bare α-quartz SiO<sub>2</sub>(0001) closed by siloxane bridges, etch step (*O)SiF3 + H2O(g) → *OH + SiF3(OH)(g) (H2O breaking the last Si-O back bond; once the site has reacted with 3 HF), lateral cell size: 1.44 nm² by HSE06-D3(BJ)//r2SCAN+rVV10 (remark: one edge is a state of the slab's back) → lowest unoccupied level of the slab (after the step, with any gaseous product gone, relative to vacuum) -1.90 eV